Computed values

- orthorhombic CoAuInBi (Pmn21), (010) face, 7.1-Å-thick slab: PBEsol surface energy σ 1.0 J/m2
- B2 ZrRu (Pm-3m), (110) surface, 13.7 Å film: PBEsol surface energy σ 2.3 J/m2
- β-Si3N4, (0001) face, 4.4-Å-thick slab: AM05 (remark: doubtful: it includes the strain energy of another functional's geometry) surface energy σ 3.1 J/m2; vs expt.: Si3N4 (phase not stated): mean surface energy 1.8 J/m² (clean powder)
- orthorhombic La3Sc (Imm2), (100) face, 7.2-Å-thick slab: r²SCAN (remark: doubtful: it includes the strain energy of another functional's geometry) surface energy σ 0.8 J/m2
- orthorhombic InCl (Cmcm), (001) face, 11.2-Å-thick slab: rSCAN (remark: doubtful: it includes the strain energy of another functional's geometry) surface energy σ 0.1 J/m2
- orthorhombic Ga3As2Sb (Imm2), (010) face, 18.5-Å-thick slab: PBEsol surface energy σ 0.7 J/m2
- orthorhombic ordered Ta0.5Nb0.5P (Imm2), (010) face, 5.0-Å-thick slab: PBE (remark: doubtful: it includes the strain energy of another functional's geometry) surface energy σ 2.8 J/m2
- orthorhombic Al3B2P5 (Imm2), (100) face, 3.6-Å-thick slab: PBE surface energy σ 0.7 J/m2
- monoclinic CoPdSi2 (P21), (001) face, 13.8-Å-thick slab: PET-MAD-S 1.6 (machine-learned potential) surface energy σ 1.3 J/m2
- Cd5SSe2Te2 (R3m), (11-20) surface, 4.5 Å film: PET-MAD-S 1.6 (machine-learned potential) surface energy σ 0.3 J/m2
- t-Te, (0001) face, 9.9-Å-thick slab: PBE surface energy σ 0.4 J/m2
- monoclinic CdHfO3 (C2/m), (001) face, 14.1-Å-thick slab: LDA (remark: doubtful: it includes the strain energy of another functional's geometry) surface energy σ 1.1 J/m2
- rhombohedral PtAuIn4 (R-3m), (11-20) face, 4.6-Å-thick slab: r²SCAN (remark: doubtful: it includes the strain energy of another functional's geometry) surface energy σ 0.8 J/m2
- rhombohedral LiCrSSe (R3m), (11-20) face, 3.6-Å-thick slab: PET-OMat-S (machine-learned potential) surface energy σ 0.5 J/m2
- rhombohedral Cs2O (R-3m), (11-20) face, 4.3-Å-thick slab: PBE+D3(BJ) (remark: doubtful: it includes the strain energy of another functional's geometry) surface energy σ 0.2 J/m2
- hexagonal ordered TaAs0.5P0.5 (P-6m2), (11-20) face, 10.0-Å-thick slab: PET-OMat-S (machine-learned potential) surface energy σ 2.0 J/m2
- hcp Zn, (0001) face, 16.8-Å-thick slab: PBE (remark: doubtful: it includes the strain energy of another functional's geometry) surface energy σ 0.4 J/m2; vs expt.: surface energy 0.575 J/m² (hcp, single crystal, (0001) face, cleavage)
- rock-salt InN, (001) face, 7.0-Å-thick slab: r²SCAN (remark: doubtful: it includes the strain energy of another functional's geometry) surface energy σ 1.0 J/m2
- PdNiSi (P-62m), (10-10) surface, 10.7 Å film: PBEsol (remark: doubtful: it includes the strain energy of another functional's geometry) surface energy σ 2.2 J/m2
- monoclinic ordered Mg0.2Zn0.8O (C2/m), (100) face, 17.4-Å-thick slab: LDA (remark: doubtful: it includes the strain energy of another functional's geometry) surface energy σ 2.7 J/m2
- orthorhombic WP2, (010) face, 22.3-Å-thick slab: LDA (remark: doubtful: it includes the strain energy of another functional's geometry) surface energy σ 1.8 J/m2
- FeCu (P4/mmm), (110) surface, 8.7 Å film: MACE-MPA-0 (machine-learned potential) surface energy σ 1.7 J/m2
- monoclinic Pt2Ni3 (C2/m), (001) face, 12.6-Å-thick slab: vdW-DF-cx (remark: doubtful: it includes the strain energy of another functional's geometry) surface energy σ 2.9 J/m2
- CSi3 (R3m), (11-20) surface, 5.1 Å film: PET-OMAD-S (machine-learned potential) surface energy σ 1.2 J/m2
- tetragonal In2BP2As (I-4m2), (100) face, 3.8-Å-thick slab: PBE (remark: doubtful: it includes the strain energy of another functional's geometry) surface energy σ 0.3 J/m2
- cubic In (Im-3m), (110) face, 15.8-Å-thick slab: r²SCAN surface energy σ 0.4 J/m2; vs expt.: In (I4/mmm): mean surface energy 0.674 J/m² (high temperature, near melting point)
- rhombohedral GaAlO3 (R3c), (11-20) face, 4.9-Å-thick slab: PBEsol+D3(BJ) (remark: doubtful: it includes the strain energy of another functional's geometry) surface energy σ 2.2 J/m2
- TiAl3-type Pd3In, (100) face, 4.1-Å-thick slab: PET-OMat-S (machine-learned potential) surface energy σ 1.3 J/m2
- monoclinic CoNiAl5 (Cm), (010) face, 4.2-Å-thick slab: r²SCAN (remark: doubtful: it includes the strain energy of another functional's geometry) surface energy σ 1.5 J/m2
- monoclinic AgPt3Au2 (C2), (100) face, 9.3-Å-thick slab: r²SCAN surface energy σ 1.2 J/m2
- B2 CoFe (Pm-3m), (110) surface, 16.1 Å film: PW91 (remark: doubtful: it includes the strain energy of another functional's geometry) surface energy σ 2.3 J/m2
- WSiC2 (P3m1), (11-20) surface, 6.2 Å film: r2SCAN+rVV10 surface energy σ 2.4 J/m2